[transition-state theory on rev-vdW-DF2//r2SCAN+rVV10] α-cristobalite SiO2(101) with surface densities of 2.4 × 10^14 cm⁻² OSiMe3 and 2.4 × 10^14 cm⁻² OH, etch step (*O)Si(CH3)3 + SF4(g) → (*O)SiF(CH3)2 + CH3(SF3)(g) (SF4 replacing CH3), 1.63 nm² supercell (remark: r2SCAN+rVV10 missed its lab check on barriers; a lower path may exist): lg(r/s⁻¹) per free surface site at 25 °C, starting from the gas at a pressure of 1 Torr = -29.9, lg(r/s⁻¹) per free surface site at 250 °C, starting from the gas at a pressure of 1 Torr = -16.9, lg(r/s⁻¹) per free surface site at 600 °C, starting from the gas at a pressure of 1 Torr = -9.7, log10 of the first-order rate constant in s⁻¹ for reaction of the adsorbed reactant at 25 °C = -21.6, log10 of the first-order rate constant in s⁻¹ for reaction of the adsorbed reactant at 250 °C = -7.3
[transition-state theory on rev-vdW-DF2//r2SCAN+rVV10] H-passivated Si(100)-(2×1), each dimer atom bonded to one H, reaction Si-H* + SiCl4 → Si-SiCl3* + HCl (ligand exchange on a hydrogen-ended surface), 1.18 nm² supercell (remark: not checked against measurements): log rate (base 10, s⁻¹ per free site) with the gas at 1 Torr as the initial state, at 100 °C = -18.9, log rate (base 10, s⁻¹ per free site) with the gas at 1 Torr as the initial state, at 200 °C = -14.4, log rate (base 10, s⁻¹ per free site) with the gas at 1 Torr as the initial state, at 300 °C = -11.5, log rate (base 10, s⁻¹ per free site) with the gas at 1 Torr as the initial state, at 400 °C = -9.4, log₁₀ of the first-order rate constant for reaction from the adsorbed state, in s⁻¹, at 100 °C = -11.3, log₁₀ of the first-order rate constant for reaction from the adsorbed state, in s⁻¹, at 200 °C = -6.2
[transition-state theory on r2SCAN+rVV10] Si0.5Ge0.5(100)(2×1) with one H per dimer atom, etch step (*Ge)(*Si)SiF2 + HF(g) → (*Si)SiF3 + *GeH (HF breaking the Si-Ge back bond; once the site has reacted with 1 HF), Si site with initial bonds d(Si–F) = 1.60 and 1.60 Å, d(Si–Si) = 2.35 Å, d(Si–Ge) = 2.38 Å, A_cell = 1.22 nm² (remark: this method missed its lab check on barriers; one random arrangement of the alloy): lg(r/s⁻¹) per free surface site at 25 °C, starting from the gas at a pressure of 1 Torr = -14.6, lg(r/s⁻¹) per free surface site at 250 °C, starting from the gas at a pressure of 1 Torr = -7.1, lg(r/s⁻¹) per free surface site at 600 °C, starting from the gas at a pressure of 1 Torr = -3.0, log10 of the first-order rate constant in s⁻¹ for reaction of the adsorbed reactant at 25 °C = -8.4, log10 of the first-order rate constant in s⁻¹ for reaction of the adsorbed reactant at 250 °C = 0.2